Computed values

We ran r²SCAN + Landauer transport on substitutional Mo on Ti sites at the (011) twin boundary in C54 TiSi2 (3.53 solute atoms per nm², axes named a < b < c) (remark: this method missed its lab check on pure metals' clean boundaries; the solute hardly binds there; the solute's site lies off the boundary plane; may not be converged) and found that its specific resistance added to the clean boundary's is 0.625 fΩ m², its specific resistance is 1.45 fΩ m², its mean electron reflection probability is 47.0 % and its Landauer conductance per area is 0.3239 ×10¹⁵ S/m².
When SiMe3(NHSiMe3) adsorbed on hydroxylated monoclinic ZrO2(-111), with 4.5 bridging OH per nm² (undissociated, 0.75 molecules/nm²) is calculated with r²SCAN+rVV10 (remark: a bond of the surface opens), the deformation energy of the surface is 0.42 eV, the deformation energy of the adsorbate is 0.65 eV, the interaction energy of the deformed adsorbate and surface is -2.20 eV and the nonlocal dispersion term of the adsorption energy is -0.72 eV.
When Y,Gd-codoped polar orthorhombic (Pca2_1) ZrO2 with Y on 6.25% and Gd on 6.25% of the cation sites and compensating vacancies on 3.12% of the O sites (mechanically free, single Zr28Y2Gd2O62 SQS, monodomain, long axis as 1, polarization as 3, sign of P taken from the fluorite reference) is calculated with r2SCAN (remark: not checked against measurements; a more distorted form of the stress-free polar phase is lower), the piezoelectric constant d33 is -1.2 pm/V, the piezoelectric constant d31 is -0.1 pm/V, the piezoelectric constant d32 is -2.8 pm/V, the piezoelectric constant d15 is -0.3 pm/V, the piezoelectric constant d24 is 11.4 pm/V and the piezoelectric constant d33,f of a clamped film (along c) is -2.19 pm/V.
When the etch step NF3(g) → 3 F (each on 1 Si) + N (on 1 N), with the surface's Si-N parted (NF3 breaking its N-F bond) on uncovered (0001) surface of beta-phase Si3N4 (1.50 nm² surface cell) is calculated with r²SCAN+rVV10 (remark: not checked against measurements; the surface is metastable, as it has a lower form), the adsorption energy before reaction (negative if bound) is -0.66 eV and the reaction energy (from the separated reactants to the product) is -13.25 eV.
When a C atom (in C2H6N; bonded to 3 H and N; one of 2 alike) of the adsorbed product of the step Ti(NMe2)4 → Ti(NMe2)3* + NMe2* on bare Mo(110) (coverage 0.89 per nm²) is calculated with PBEsol ΔSCF on r²SCAN+rVV10 geometries (remark: not checked against measurements; the product may have lower forms), the core-level C 1s binding-energy shift (relative to C bonded to 3 H and N in gaseous Ti(NMe2)4, after adding the adsorbate-free surface's work function) is -0.72 eV.
When an individual W atom on the (111) surface of Cu (adsorption only, no surface reaction) is calculated with r²SCAN+rVV10 (remark: this method missed its lab check), the binding energy against the free atom (positive if bound) is 3.14 eV.
When wurtzite AlN with Si on 12.5% of the cation sites and compensating vacancies on 4.17% of the cation sites (stress-free, one quasi-random Al40Si6N48 cell) is calculated with HSE06 on r²SCAN+rVV10 geometries (remark: this method missed its lab check), the theoretical band gap (counting any defect levels) is 4.2 eV.
When the gas-phase reaction Hhfac → CF3CCC(CF3)O + H2O (Hhfac: hexafluoroacetylacetone (enol), hfac: hexafluoroacetylacetonate) is calculated with ωB97M(2)//PBE0-D3(BJ) (remark: the same calculation in ωB97M-V missed its lab check on main-group barriers), the activation enthalpy at 298 K (one step) is 353.4 kJ/mol.
We ran r²SCAN + harmonic transition-state theory on oxygen atom at a regular site near the amorphous HfO2/amorphous In3GaZn2O8 interface (3.4 Å into the amorphous HfO2 from interface 2, total charge +1, reaction: O-H → H on another O, sought towards the channel's middle) (remark: one path at one site in one model; the products have a lower arrangement; only H's modes are counted; no tunnelling; not checked against measurements) and found that its kinetic isotope effect on the reverse rate, hydrogen over deuterium (at 125 °C) is 3.4 and its kinetic isotope effect on the reverse rate, hydrogen over deuterium (at 400 °C) is 2.3.
We ran LAK on r²SCAN geometries on an In atom (neighbours O at 2.04, 2.09, 2.18, 2.18 and 2.42 Å; nearest metal Ga at 3.04 Å; 5.27 Å from the defect) at an O vacancy holding one H (charge 0; as H on metal; the missing O was bonded to 2 In, 1 Ga and 1 Zn; nearest metals In at 1.9 Å, Zn at 2.0 Å, Ga at 2.6 Å, In at 2.6 Å and Zn at 3.0 Å) in amorphous In-Ga-Zn oxide (In:Ga:Zn = 1:3:6) (remark: not checked against measurements; a learned potential made the glass; the isotropic part lacks core polarization; this form is never the stable one in HSE06) and found that its isotropic ¹¹⁵In hyperfine coupling is 87.0 MHz, its principal ¹¹⁵In hyperfine value (smallest in size) is 75.0 MHz, its principal ¹¹⁵In hyperfine value (middle in size) is 76.0 MHz and its principal ¹¹⁵In hyperfine value (largest in size) is 110 MHz.
We ran r²SCAN+rVV10 on r²SCAN geometries on an extra K atom in amorphous Ta2O5 (Fermi level at mid-gap) (remark: not checked against measurements; a learned potential made the glass) and found that its most stable charge state is 1 e.
When the Be + Br system (two neutral atoms in free space) (lowest state found, referenced to the free atoms) is calculated with scalar-relativistic LDA (remark: not checked against measurements), the interaction energy (0.1 Å apart) is 9745.9 eV, the interaction energy (0.125 Å apart) is 6751.6 eV, the interaction energy (0.15 Å apart) is 4879.5 eV, the interaction energy (0.2 Å apart) is 2785.8 eV, the interaction energy (0.25 Å apart) is 1752.4 eV and the interaction energy (0.3 Å apart) is 1191.0 eV.
When the reaction O(surface) + Cl2(g) → 2 Cl(surface) + 1/2 O2(g) on initially bare wurtzite ZnO(10-10), after replacing 0.7 O per nm² by 2 Cl each (1.34 nm² cell) is calculated with rev-vdW-DF2//r²SCAN+rVV10 (remark: not checked against measurements), the mean reaction energy (from zero up to this coverage) is -1.55 eV.
We ran r²SCAN+rVV10 on a freestanding (110)-oriented monoclinic HfO2 (P21/c) thin film with a thickness of 8 cation layers (1 HF adsorbed on each surface per 38 Å² cell) (remark: not checked against measurements; sensitive to the arrangement of H; the k-mesh can miss a band edge) and found that its ionisation energy (mean of both faces) is 7.69 eV, its electron affinity (mean of both faces) is 3.05 eV and its theoretical band gap (counting any surface states) is 4.6 eV.
When sphalerite-type Al0.67Sc0.33N with B occupying 8.33% of the cation sublattice (no applied stress, one SQS realization with cell contents Al28Sc16B4N48) is calculated with PBEsol (remark: not checked against measurements), the energy relative to the wurtzite phase is 111.7 meV per formula unit.
We ran r²SCAN+rVV10 on the reaction Si-O + H2 → Si-H + H-O of one molecule with one Si-O bond in organosilicate glass (SiCOH) with two methyl groups to three Si (modelled as Si27C18O45H54) (at one 1.63 Å bond picked for a low product, with the attacked Si bonded to 3 O and 1 C, and the leaving O to 2 Si at an angle of 140° to the bond, in the product) (remark: the glass is a bond-switching model) and found that its Bader charge of the attacked Si is 3.01 e, its Bader charge of the leaving O is -1.47 e, its Bader charge of the molecule's attacking H is -0.67 e and its Bader charge of the transferred H is 0.65 e.
When the elementary step N(CH3)2* + NH3* → HN(CH3)2* + NH2* on N/Ti-terminated TiN(100) is calculated with harmonic transition-state theory on r²SCAN+rVV10//rev-vdW-DF2 (remark: the same calculation in rev-vdW-DF2 missed its lab check on barriers; a lower minimum lies just before the saddle), the log10 of the forward rate constant in s⁻¹ (200 °C, per site at unit coverages) is 11.1, the log10 of the forward rate constant in s⁻¹ (300 °C, per site at unit coverages) is 11.4 and the log10 of the forward rate constant in s⁻¹ (400 °C, per site at unit coverages) is 11.6.
We ran ωB97M-V//ωB97X-D3(BJ) on gaseous OsF6 (name: osmium hexafluoride) (remark: not checked against measurements; far from the other functionals) and found that its vertical ionization energy is 12.74 eV and its anion vertical detachment energy is 6.10 eV.
We ran LDA on TiO2 (structure type: anatase) ((100) epilayer, biaxial strain -0.5%, SG Imma) (remark: not checked against measurements) and found that its strain energy relative to the stress-free cell is 1.6 meV per formula unit and its mean in-plane stress (positive if tensile) is -1.7 GPa.
We ran DD-RSH-CAM on interstitial P in HfZrO4 [P21] (an ordered alloy) (remark: a lower state may be missing; this method missed its lab check) and found that its transition level above valence band (+3/+1) is 4.22 eV, its transition level below conduction band (+3/+1) is 2.53 eV, its transition level above valence band (+1/-1) is 4.47 eV and its transition level below conduction band (+1/-1) is 2.27 eV.
When a surface Ni vacancy on Ni/Si-terminated NiSi(010) (MnP structure) (non-reconstructed surface) is calculated with PBEsol (remark: not checked against measurements; its lowest form is Si vacancy plus Ni vacancy plus Si on Ni's site plus Ni adatom; a lower form of the defect may exist; this ideal face wouldn't be stable in equilibrium), the effective formation energy (against the bulk, stoichiometric crystal at 300 °C) is 0.35 eV.
When iodine adatom on the silicon-terminated TaSi2(10-12) surface is calculated with RPBE//rev-vdW-DF2 (remark: the same calculation in rev-vdW-DF2 missed its lab check on binding energies; the surface itself rearranges), the harmonic free energy of adsorption at 10 Pa (200 °C) is -1.01 eV, the harmonic free energy of adsorption at 10 Pa (300 °C) is -0.80 eV and the harmonic free energy of adsorption at 10 Pa (400 °C) is -0.59 eV.
When the reaction CH3CCH* → CH2CCH* + H* on Al-terminated θ-CuAl2(001) is calculated with optB88-vdW//rev-vdW-DF2 (remark: not checked against measurements), the reaction energy (each species adsorbed separately) is 0.11 eV.
We ran HSE06 on a single water molecule incorporated molecularly or as two hydroxyl groups in amorphous indium gallium zinc oxide (In:Ga:Zn = 3:1:1) (remark: a learned potential made the glass; not checked against measurements, and a related check on crystals missed) and found that its standard deviation over sites beside voids of the energy as two hydroxyls less that as the whole molecule is 0.29 eV.